Au$_{2}$Ag$_{2}$AsF (Fdd2, no. 43)
functional: SevenNet-l3i5 (machine-learned potential)
formation energy from the elements: -0.15 eV/atom

SnLiRbBrCl$_{5}$ (P1, no. 1)
functional: SevenNet-l3i5+D3(BJ) (machine-learned potential)
volume: 29.7 Å³/atom